Compound	Space group	System	Theory	Remark	Result
Ge1 Si1 W1	I4mm, No. 107	(110) facet, 11.6 Å thick layer	GGA-PBE	-	mean distance to the nearest neighbour 2.565 Å; distance between the film's outermost nuclei 9.727 Å; shortest distance between two atoms 2.497 Å
Al1 Ga2 In3 P6	P1, No. 1	substitutional Hg impurity at the In site (site 1 of 2), 1/9 substitution	GGA-PBEsol	-	substitution energy 1.35 eV
TaMo3S8	P-6m2	P substituting for S (site 3 of 4), 1 in 24	rev-vdW-DF2	-	density of states within about 0.4 eV of the Fermi level 0.293 states/eV per atom
Au2 Bi1 In1	P-6m2, No. 187	(11-20) facet, 8.8 Å thick layer	GGA-PBEsol	doubtful	density of states within about 0.2 eV of the Fermi level 0.514 states/eV per atom
Al3 In1 O8 Zn2	Cm, No. 8	substitutional Li impurity at the Zn site (site 2 of 2), 1/4 substitution	GGA-PBE	-	substitution energy 0.55 eV
Cu2 Sb2 Sr1	P4/nmm, No. 129	substitutional Au impurity at the Cu site (5-fold site), with 25% gold	r²SCAN	-	density of states within about 0.4 eV of the Fermi level 0.265 states/eV per atom
Re1 Ti1	Cmmm, No. 65	(010) facet, 4.6 Å thick layer	PET-OMAD-S (machine-learned potential)	-	surface energy 2.49 J/m²
Al1 Ga3 N3 P1	P3m1, No. 156	substitutional Si impurity at the Ga site (site 1 of 3), with 16.7% silicon	r²SCAN	-	density of states within about 0.4 eV of the Fermi level 0.108 states/eV per atom